Calculated properties

With r2SCAN + T-matrix and Boltzmann transport, we obtain for silicon vacancies in 4H-SiC (4H, hexagonal silicon site, +2 charge state, electron-phonon scattering neglected, isotropic average) (remark: this method missed its lab check on dopants that give free carriers; the defect's scattering is probably a little low; the change in the bonds probably reaches beyond the atoms calculated; a lower structure may have been missed; this charge state may not be the stable one; sensitive to a small gap between the defect's levels) a lattice thermal conductivity at 300 K for a defect concentration of 1 × 10¹⁷ cm⁻³ of 427 W/mK, a phonon thermal conductivity at 300 K and a defect density of 1 × 10¹⁸ cm⁻³ of 411 W/mK, a lattice thermal conductivity at 300 K for a defect concentration of 1 × 10¹⁹ cm⁻³ of 314 W/mK and a κL at 300 K with 1 × 10²⁰ defects/cm³ of 140 W/mK.